Simulation summary

Formula, Symmetry, System, Theory, Remark, Result, measured
orthorhombic technetium cobalt boride Tc2CoB2, No. 71, -, r²SCAN, the magnetic order is undecided, net magnetization 0.02 μ_B/atom, -
rhombohedral silver tin telluride Ag2SnTe2, No. 166, -, HSEsol, -, net magnetization 0.00 μ_B/atom, -
tetragonal lanthanum osmium boride LaOsB, No. 129, -, GGA-PBE, -, mean atomic volume 21.5 Å3/atom, -
NaCl-type strontium oxide, -, -, r2SCAN+rVV10, -, theoretical density 5.07 g cm⁻³; formation energy with respect to competing phases -847 meV/atom; E_coh 5.44 eV per atom, "density 5.1 g/cm³ (cubic, 298 K), cohesive energy 5.36 eV per atom (298 K)"
triclinic MnPO4F, No. 2, -, r2SCAN+U, -, theoretical minimum direct band gap 0.88 eV, -
orthorhombic strontium manganese oxide Sr4MnO5, No. 47, -, r²SCAN, -, maximum on-site magnetic moment 2.65 Bohr magnetons; volume magnetization μ_0M 0.00 T; abs((N_↑ − N_↓)/(N_↑ + N_↓)) at E_F 0.0 %; energy of the lowest non-ferromagnetic order relative to the ferromagnetic state -11 meV per magnetic atom, -
Tl2MgSnTe4, I-42m, -, r2SCAN+rVV10, -, shear elastic modulus 15 GPa; elastic modulus (E) 37 GPa, -
orthorhombic GeHCl3, No. 62, -, r2SCAN+rVV10, -, theoretical density 2.51 g cm⁻³; formation energy with respect to competing phases -7 meV/atom; E_coh 2.94 eV per atom, -
stibnite-type BiSbSe3, -, -, r2SCAN+rVV10, -, theoretical density 6.74 g cm⁻³; formation energy with respect to competing phases 5 meV/atom; E_coh 3.05 eV per atom, -
hexagonal uranium titanium antimonide U3TiSb5, No. 193, -, GGA-PBE, -, formation energy from the elements -0.40 eV per atom, -
monoclinic rubidium sodium hafnium sulfide Rb3NaHf2S6, No. 12, -, r²SCAN, -, theoretical density 4.55 g cm⁻³; E_coh 4.52 eV per atom, -
PdRhF6, R-3, -, r²SCAN, -, theoretical density 5.49 g cm⁻³; formation energy with respect to competing phases 14 meV/atom; E_coh 3.48 eV per atom, -
triclinic Ni13Li6Si6O32, No. 2, -, r2SCAN+U, -, mean atomic volume 9.0 Å3/atom, -
inverse spinel nickel manganite, No. 74, -, GGA-PBE, -, net magnetization 0.00 μ_B/atom, NiMn2O4 (Fd-3m): saturation moment per atom 0.0943 μB (cation distribution parameter y = 0.80)
monoclinic lutetium hafnium oxide Lu2Hf4O11, No. 8, -, HSE, -, formation energy from the elements -3.66 eV per atom, -
cubic copper scandium aluminum oxide Cu3ScAl4O12, No. 204, compare: mixture, RPBE, -, volume V from the Hammer–Hansen–Nørskov functional (RPBE) 9.33 Å3/atom; RPBE formation energy -1.868 eV per atom, -
orthorhombic perovskite calcium iridate, -, -, r2SCAN+rVV10, -, theoretical density 8.23 g cm⁻³; formation energy with respect to competing phases 42 meV/atom; E_coh 5.58 eV per atom; DOS at E_F 0.32 per eV per atom, -
trigonal GeAs4Se, No. 156, -, r2SCAN+rVV10, -, formation energy from the elements -0.07 eV per atom, -
K2MgCrF6, P4/mmm, -, r2SCAN+U, -, net magnetization 0.00 μ_B/atom, -
orthorhombic MgCu2SiSe4, No. 31, -, GGA-PBE, -, theoretical bandgap energy 0.75 eV, -
tetragonal intermetallic LiRhIrGa4, No. 123, -, r²SCAN, -, theoretical bandgap energy 0.00 eV, -
cubic perovskite potassium calcium fluoride, -, -, HSE, -, theoretical bandgap energy 8.31 eV, KCaF3 (Pnma): band gap 10.86 eV
rhombohedral intermetallic ScZrNi2Sn2, No. 160, "(01-12) face, nonmagnetic calculation", r²SCAN, -, specific surface energy 1.65 J m⁻², -
rhombohedral Mg5O9Te2, No. 155, -, HSE, -, theoretical bandgap energy 3.55 eV, -